Computed values

| Compound | Space group | System | Functional | Remark | Result |
|---|---|---|---|---|---|
| bare m-HfO$_{2}$(001) surface | - | O atom (in C6H15O3Si; bonded to C and Si, and to Hf of the surface; O-C 1.49 Å, O-Si 1.70 Å, O-surface Hf 2.26 Å) of reacted Si(OEt)4 (split into C6H15O3Si (on Hf and O) and C2H5O (on Hf)), coverage 0.95 per nm² | r2SCAN on r2SCAN+rVV10 geometries | the surface is metastable, as it has a lower form; other products may be lower | Bader atomic charge q(O) in the electronic ground state -1.39 e; QTAIM charge of O in the presence of the core hole, including the hole's charge -0.82 e; core-hole-induced increase in the adsorbate's Bader electron count (overestimates CT) 0.16 |
| InGaZnO$_{4}$ | P2/m | Si$_{\mathrm{Ga}}$–V$_{\mathrm{Ga}}$ complex, with its cations ordered, net spin 1 μB at charge -1 and 0 μB at charge -2, in a metastable form at charge -1 | HISS | one charge is never the lowest (negative U); such values missed their lab check | free-to-bound emission linewidth at 0 K (electron capture in charge state -1) 0.51 eV; photoluminescence linewidth at 0 K for recombination of a valence-band hole with the defect in charge state -2 0.41 eV |
| rock-salt GaN co-doped with 4.17 at.% Li and 8.33 at.% Ti (cation basis) | - | stress-free, one quasi-random Ga42Ti4Li2N48 cell | r2SCAN+rVV10 | - | ECN(N) 5.9; average bond length of N 2.103 angstrom |
| reactant-side complex (gas-phase protolysis, Ta(CH$_{3}$)$_{2}$Cl$_{3}$ + HCl → Ta(CH$_{3}$)Cl$_{4}$ + CH$_{4}$) | - | singlet | ωB97X-D3(BJ) | - | H-C internuclear distance for the bond formed in going from reactants to products 3.42 angstrom; H-C Mayer bond order (bond formed by the reaction) 0.00 |
| H GB diffusion, Σ5 (001) twist boundary in fcc Rh | - | - | DFT (r2SCAN) | this method missed its lab check | activation energy for migration of interstitial H along [310] 0.25 eV; activation energy for migration of interstitial H along [$\bar{1}$30] 0.26 eV |
| third transition state in the aqueous cleavage of the Si-N bond of SiH(OH)2-NHSiH3 (a cluster model of silicon nitride) by F⁻ with NH4⁺ | - | 3 further explicit waters, etchant at 1 mol/L, its parts already together, associative path; at this point: Si-N breaks and H transfer | B3LYP-D4/C-PCM | - | d(Si–N) for the bond to the leaving group 2.117 angstrom; modulus of the imaginary frequency ω$_{i}$ 749 cm^-1 |
| reaction Ir(EtCp)(chd)* → Ir(cyclo[C(CHCH3)CHCHCHCH])(chd)* + H* on Ir(211) precovered with 1.6 (EtCp) per nm² | - | 1.82 nm² cell, chd: 1,3-cyclohexadiene | rev-vdW-DF2 | this method missed its lab check on clean surfaces' barriers; it binds differently on the clean surface; the clean surface's value is doubtful | TS energy shift, covered minus clean surface, gas-referenced 2.42 eV |
| cleavage of SiH$_{4}$* into SiH$_{3}$* + H* on a CoSi$_{2}$(111) slab terminated by Si and pre-covered by 6.3 CH$_{2}$CHCH$_{2}$ per nm² | - | 1.12 nm² cell | r2SCAN+rVV10//rev-vdW-DF2 | the same calculation in rev-vdW-DF2 missed its lab check on clean surfaces' barriers; the surface itself rearranges; the layer rearranges into a higher form than its reference, and a lower one may exist; the barrier may be too high, as the path starts above the reactants' lowest state; the search may have missed a lower arrangement of the layer; the barrier may be too low, as DFT didn't follow the whole path | reverse activation energy relative to the separately adsorbed products 2.19 eV |